First-principles data

Q: What does LDA on r2SCAN geometries give for the superlattice extrinsic stacking fault (SESF) on (111) in AuCu3 [Pm-3m] (two-layer fault, R = 1/3[-1-12] per layer) (remark: the same calculation in r2SCAN missed its lab check)?
A: The fault energy per unit area is 52.6 mJ/m².

Task: estimate the CCSD(T)//ωB97X-D3(BJ) result for the gas-phase dissociative ionization e⁻ + SeOBr2 → SeOBr⁺ + Br + 2 e⁻ (remark: not checked against measurements).
Answer: minimum energy thermochemically required for the reaction at 0 K 10.90 eV

Q: What does ωB97X-D3(BJ) give for gaseous Ti(OMe)2⁻ (doublet, anion of: dimethoxotitanium)?
A: The Ti–O distance (center to ligand) is 1.846 Å and the O-Ti-O bond angle is 178 deg.

Task: estimate the r2SCAN+rVV10 result for an uncharged 180° domain wall in an NbOI2-type monolayer of NbOI2 (started within a pair of chains, two walls per 2 cells) (remark: not checked against measurements; the wall may be at a saddle, and functionals differ widely).
Answer: DW energy EDW (negative if the striped state is preferred) 0.53 meV/Å and maximum polar displacement between domain walls normalized to the single-domain value 0.96